tetragonal YCuBC (P4/nmm, no. 129), (1 0 0) surface plane, t_film = 3.5 Å | r2SCAN+rVV10 | work function: 3.52 eV
orthorhombic Au6Ag2Ge (Cmmm, no. 65), (1 1 0) surface plane, t_film = 13.8 Å | HSE06 | work function: 4.84 eV
orthorhombic Y2Rh2Zn (Immm, no. 71), (1 0 0) surface plane, t_film = 10.2 Å | r2SCAN | work function: 3.44 eV
tetragonal SrNi2Ga2 (P4/nmm, no. 129), (1 0 0) surface plane, t_film = 8.4 Å | r2SCAN | work function: 3.52 eV
FeRhPd (P4/nmm), (110) surface, 3.8 Å film | HSE06 | work function: 4.54 eV
triclinic AgCu3In (P-1, no. 2), (0 0 1) surface plane, t_film = 18.2 Å | N12 | work function: 4.00 eV
Sc2AuGa3 (P3m1), (11-20) surface, 8.6 Å film | r2SCAN | work function: 4.33 eV
Sc3RhIn3Sn2 (P-62m), (10-10) surface, 6.3 Å film | r2SCAN | work function: 4.05 eV
Ti2Al3, (100) film, about 8 Å thick ({110} on the underlying cubic axes), with Si for the outermost Al | HISS | work function: 3.88 eV
Sc3RuPt2 (P-3m1), (10-10) surface, 7.9 Å film | HSE06 | work function: 3.54 eV
monoclinic TaRuSi (P21/m, no. 11), (0 1 0) surface plane, t_film = 5.6 Å | HISS+SOC | work function: 4.70 eV
rhombohedral LaIrAs2 (R-3m, no. 166), (11-20) surface plane, t_film = 4.1 Å | r2SCAN | work function: 3.64 eV
tetragonal FeCo5 (P4/mmm, no. 123), (1 1 0) surface plane, t_film = 10.4 Å | PBEsol | work function: 4.76 eV
monoclinic Ta3Mo8 (C2/m, no. 12), (1 1 0) surface plane, t_film = 8.3 Å | SG4 | work function: 3.97 eV
cubic IrPdCuGa (F-43m, no. 216), (1 1 0) surface plane, t_film = 10.6 Å | r2SCAN | work function: 4.94 eV
orthorhombic NbV2C (Cmcm, no. 63), (0 1 0) surface plane, t_film = 4.4 Å | PBEsol | work function: 3.94 eV
MgZrAl, (10-10) surface slab, slab thickness of about 14 Å, indexed in the ordered cell, Al atoms nearest the surface replaced with In | HSE06 | work function: 4.02 eV
NiBi2O6 (P42/mnm), (001) surface, 19.5 Å film | r2SCAN (remark: doubtful) | work function: 5.39 eV
cubic ZrNbRu2 (Fm-3m, no. 225), (1 1 0) surface plane, t_film = 9.0 Å | rev-vdW-DF2 | work function: 4.45 eV
La3B2N4, (100) surface slab, approximately 7 Å thick, with Ce on the outermost La sites | r2SCAN (remark: doubtful) | work function: 2.82 eV
Ta2WMo6, (100) surface slab, slab thickness of about 12 Å, indexed in the ordered cell, Mo atoms nearest the surface replaced with Co | HSE06 | work function: 4.43 eV
Y2SnTe4 (C2/m), (001) surface, 6.8 Å film | HSE12s+SOC | work function: 5.46 eV
tetragonal Co3Ni2Si5 (P4/mmm, no. 123), (1 1 0) surface plane, t_film = 7.9 Å | HISS | work function: 4.90 eV
tetragonal Ti4Pd (I4/mmm, no. 139), (0 0 1) surface plane, t_film = 8.5 Å | r2SCAN | work function: 3.43 eV
Zr4GaPN2 (P-6m2), (11-20) surface, 6.6 Å film | LDA | work function: 3.42 eV
Ba2As, (100) surface slab, approximately 10 Å thick, with La on the outermost Ba sites | HISS+SOC (remark: doubtful: this k-mesh is coarse for a metal) | work function: 2.10 eV
orthorhombic SrIn2Bi (Pmmn, no. 59), (1 0 0) surface plane, t_film = 9.7 Å | HSE06 | work function: 3.52 eV
ScPtAgZn, (110) film, about 9 Å thick | PBEsol | work function: 4.18 eV
SrPdAuSi2 (I-4m2), (100) surface, 4.3 Å film | GAM (remark: doubtful) | work function: 3.58 eV
orthorhombic WSnS3Se (Imm2, no. 44), (1 1 0) surface plane, t_film = 5.1 Å | PBEsol | work function: 5.08 eV
Hf2ZnC (R-3m), (11-20) surface, 8.1 Å film | LDA | work function: 3.06 eV
tetragonal Ir3CuZn4 (I4/mmm, no. 139), (1 0 0) surface plane, t_film = 6.3 Å | r2SCAN | work function: 4.97 eV